Simulation summary

Y<sub>2</sub>Sc<sub>2</sub>O (No. 123) (at 6 GPa) was studied in rev-vdW-DF2, where its density of states within about 0.2 eV of the Fermi level equals 1.017 states/eV per atom.
Within PBEsol+SOC, FeCoAs (No. 189) is found to have a density of states within about 0.2 eV of the Fermi level of 0.672 states/eV per atom, a largest spin moment on one atom of 1.971 μB and a largest orbital moment on one atom, in size of 0.047 μB.
PtTaS<sub>2</sub>Se<sub>2</sub> (No. 12) was studied in DFT-LDA, where its density of states within about 0.2 eV of the Fermi level equals 0.565 states/eV per atom.
Pt<sub>7</sub>Cu (No. 225) was studied in WC, where its density of states within about 0.2 eV of the Fermi level equals 1.230 states/eV per atom.